First-principles data

Fe2NCl (C2)
functional: PBEsol
mean distance from the Fe site to its 2 nearest neighbours: 1.810 Å